At the r²SCAN level, interstitial N at the coincidence interface of B20 CoSi(001) with Ta-terminated WC-type TaN(0001) (most stable interstitial site, one solute atom per 1.54 nm², matched at 8:21 surface cells, rotated by 0°, TaN strained by -0.5% and -1.5%) (remark: not checked against measurements; an idealized interface, with no sites tried inside the TaN; the host has moments that may be an artifact; the interface was relaxed in a higher electronic state) shows a ΔE for moving the solute from an interstitial site in bulk CoSi to the segregation site (negative = downhill) of -3.88 eV. According to r²SCAN, interstitial C segregated to the B20 CoSi(001)/TiN(111) interface with Ti termination of the TiN (one solute atom per 1.15 nm², matched at 6:15 surface cells, rotated by 0°, TiN strained by 1.5% and -2.4%) (remark: not checked against measurements; an idealized interface, with no sites tried inside the TiN; the host has moments that may be an artifact; the interface was relaxed in a higher electronic state) has a segregation energy at the most stable site, relative to an interstitial site in bulk CoSi (negative = favourable) of -4.05 eV. According to r²SCAN, interstitial O at the coincidence interface of B20 CoSi(001) with Ru(0001) (most stable interstitial site, one solute atom per 0.96 nm², matched at 5:15 surface cells, rotated by 11.6°, Ru strained by 2.5% and -1.4%) (remark: not checked against measurements; an idealized interface, with no sites tried inside the Ru; may not be fully relaxed; the host has moments that may be an artifact; the interface was relaxed in a higher electronic state) has a ΔE for moving the solute from an interstitial site in bulk CoSi to the segregation site (negative = downhill) of -1.85 eV. According to r2SCAN+rVV10, interstitial H at the coincidence interface of B20 CoSi(001) with two sheets of graphene (one solute atom per 0.77 nm², matched at 4:15 surface cells, rotated by 15°, graphene strained by 0.8% and -3%) (remark: not checked against measurements; an idealized interface, with no sites tried inside the graphene; may not be fully relaxed; the host has moments that may be an artifact; the interface was relaxed in a higher electronic state) has a segregation energy at the most stable site, relative to an interstitial site in bulk CoSi (negative = favourable) of -1.08 eV. According to r²SCAN, interstitial B at the coincidence interface of B20 CoSi(001) with O-terminated α-quartz SiO2(0001) (most stable interstitial site, one solute atom per 1.54 nm², matched at 8:7 surface cells, rotated by 0°, SiO2 strained by 2.9% and 1.8%) (remark: not checked against measurements; an idealized interface, with no sites tried inside the SiO2; the partner has distorted; the host has moments that may be an artifact; the interface was relaxed in a higher electronic state) has a ΔE for moving the solute from an interstitial site in bulk CoSi to the segregation site (negative = downhill) of -3.30 eV. At the r²SCAN level, interstitial C at the coincidence interface of B20 CoSi(001) with Ti(0001) (one solute atom per 1.15 nm², matched at 6:15 surface cells, rotated by 0°, Ti strained by 3.4% and -0.5%) (remark: not checked against measurements; an idealized interface, with no sites tried inside the Ti; the partner has distorted; the host has moments that may be an artifact; the interface was relaxed in a higher electronic state) shows a segregation energy at the most stable site, relative to an interstitial site in bulk CoSi (negative = favourable) of -5.52 eV.